First-principles data

At the r2SCAN+rVV10 level, a random solid solution of Hf(S<sub>0.628</sub>O<sub>0.372</sub>)<sub>2</sub> (P-3m1, No. 164) shows a mixing enthalpy ΔH<sub>mix</sub> of 26.6 meV/atom, a mixing enthalpy interaction parameter of 0.171 eV per shared site, a volumetric mass density of 6.20 g/cm^3 and an excess volume relative to Vegard's law of 9.3 %.
At the HSE06 level, F<sub>12</sub>Sb<sub>2</sub>Sr (P-1, No. 2) shows a calculated monolayer band gap of 7.55 eV.
According to r2SCAN with HSE06 band edges, Cr on In's site in AuInS (P21/c) (remark: further charges may be stable) has an unpaired-electron count n<sub>unp</sub> at a net charge of +1 of 2, an unpaired-electron count n<sub>unp</sub> at a net charge of 0 of 3 and an unpaired-electron count n<sub>unp</sub> at a net charge of -1 of 4.
According to r2SCAN, the (001) surface plane of L10 RhV (outermost layer Rh, subsurface V) has a vacuum work function of 4.46 eV.
According to HSE06, the (001) surface plane of BiClMnS<sub>2</sub> (Pnma, No. 62) (outermost layer Mn, subsurface S, from the bulk band edges) has an electron affinity χ of 4.18 eV.
According to HSE06, the (011) surface plane of AgO<sub>4</sub>PdRh (Imma, No. 74) (outermost layer a half layer of Pd, subsurface Ag, from the bulk band edges) has an electron affinity χ of 3.94 eV.
According to r2SCAN, the (001) surface plane of Er<sub>2</sub>Mg<sub>2</sub>Ru (I4/mmm, No. 139) (outermost layer Mg, subsurface Mg and, on the other side, outermost layer Er, subsurface Ru) has a surface energy γ̄ (mean of top and bottom surfaces) of 0.81 J/m^2 and a mean direction-averaged surface stress (tensile positive) of 0.8 N/m.
According to HSE06, Lu on Hf's site next to W on Hf's site in monoclinic HfO2 (P21/c) has a (0/+1) level relative to the valence band maximum of 3.04 eV, a (0/+1) level's depth below the conduction band minimum of 2.65 eV, a (-1/0) level relative to the valence band maximum of 3.71 eV, a (-1/0) level's depth below the conduction band minimum of 1.98 eV, a (-2/-1) level relative to the valence band maximum of 5.26 eV and a (-2/-1) level's depth below the conduction band minimum of 0.43 eV.
At the r2SCAN level, the (001) surface plane of ordered AgGaTe<sub>0.5</sub>S<sub>1.5</sub> (C2, No. 5) (outermost layer Ag, subsurface Te, from the bulk band edges) shows an ionization potential (IP) of 5.48 eV.
According to HSE06, C on Nb's site in B-Nb2O5 (C2/c) has a (-1/+3) level relative to the valence band maximum of 1.86 eV and a (-1/+3) level's depth below the conduction band minimum of 2.24 eV.
At the r2SCAN level, a Ti<sub>Mg</sub>-Li<sub>Mg</sub> pair in rocksalt magnesia shows a (0/+1) level relative to the valence band maximum of 3.07 eV and a (-1/0) level relative to the valence band maximum of 4.69 eV.
At the r2SCAN level, the (021) surface of K2TeOF4 (Cmcm) (ending in K over KOF2) shows a perpendicular relaxation of the outermost potassium atoms away from the slab's central plane of -0.27 angstrom.
At the HSE06 level, a H<sub>i</sub>-Ge<sub>Ga</sub> pair in beta-gallium(III) oxide shows a (0/+2) level relative to the valence band maximum of 3.76 eV and a (0/+2) level's depth below the conduction band minimum of 0.42 eV.
At the r2SCAN level, the (010) surface plane of Pt<sub>2</sub>SiY (Pnma, No. 62) (outermost layer a half layer of Pt, subsurface YSi) shows a vacuum work function of 3.88 eV.
According to r2SCAN+rVV10, a dilute Mn solute in PtTe (R-3m) (remark: it replaces Pt) has a dissolution energy at saturation of 1.96 eV, a solute misfit volume of 0.8 Å³ per solute atom and a magnetic moment m of the solute of 3.5 μB.
According to r2SCAN+rVV10 with HSE06 band edges, a H<sub>i</sub> center in AuRbSe (Cmcm, No. 63) has an unpaired-electron count n<sub>unp</sub> at a net charge of +1 of 0.00, an unpaired-electron count n<sub>unp</sub> at a net charge of 0 of 1 and an unpaired-electron count n<sub>unp</sub> at a net charge of -1 of 0.00.
According to r2SCAN with HSE06 band edges, a N<sub>O</sub> center in Ba<sub>10</sub>Bi<sub>7</sub>O<sub>30</sub>Sb<sub>3</sub> (P-1, No. 2) (2i, frac. coords. 0.37 0.57 0.12, growth conditions minimizing the defect's E<sub>form</sub>) has a ΔH<sub>f</sub> (E<sub>F</sub> = E<sub>VBM</sub> + E<sub>g</sub>/2) of 4.41 eV.
At the r2SCAN+rVV10 level, a V<sub>Ge</sub> (q = 0) center in GeIn<sub>4</sub>Sb<sub>2</sub>Te (I-42m, No. 121) (Ge-rich) shows a formation energy E<sub>f</sub> of 1.92 eV.
According to r2SCAN with HSE06 band edges, a Sr<sub>Ag</sub> center in AgInMg<sub>2</sub>S<sub>4</sub> (I-42m, No. 121) (under the most favorable growth conditions for the defect) (remark: further charges may be stable) has a ΔH<sub>f</sub> (E<sub>F</sub> = E<sub>VBM</sub> + E<sub>g</sub>/2) of 1.17 eV.
At the r2SCAN level, the (010) surface of Y7Pt2Se2 (Imm2) (ending in Y over Y and Y) shows a vacuum work function of 3.30 eV.
At the r2SCAN with HSE06 band edges level, O vacancy in Y3TaO7 (C2221) (site 8c at 0.18 0.37 0.54, in the growth that favours it most) (remark: further charges may be stable) shows a formation energy E<sub>f</sub> of the defect with charge +2 for a Fermi level at the top of the valence band of -6.30 eV, a formation energy E<sub>f</sub> of the defect with charge +1 for a Fermi level at the top of the valence band of -2.27 eV, a formation energy E<sub>f</sub> of the defect with charge 0 for a Fermi level at the top of the valence band of 1.63 eV, a formation energy E<sub>f</sub> of the defect with charge -1 for a Fermi level at the top of the valence band of 5.59 eV and a formation energy E<sub>f</sub> of the defect with charge -2 for a Fermi level at the top of the valence band of 10.09 eV.
According to HSE06, the (001) surface plane of ordered AgInTe<sub>0.5</sub>S<sub>1.5</sub> (C2, No. 5) (outermost layer S, subsurface In, from the bulk band edges) has an electron affinity χ of 5.03 eV.
According to r2SCAN, the (111) surface plane of antiperovskite AlCCe<sub>3</sub> (outermost layer a half layer of C, subsurface Ce<sub>3</sub>Al) has a direction-averaged surface stress (tensile positive) of 0.7 N/m.
At the r2SCAN level, the (310) surface plane of cation-ordered rocksalt lithium orthoniobate (outermost layer LiO (out of Li<sub>3</sub>NbO<sub>4</sub>), subsurface a half layer of Li<sub>4</sub>O<sub>4</sub>, Li<sub>2</sub>NbO<sub>3</sub> (out of Li<sub>3</sub>NbO<sub>4</sub>) and Li<sub>2</sub>NbO<sub>3</sub>) shows a surface formation energy of 0.84 J/m^2.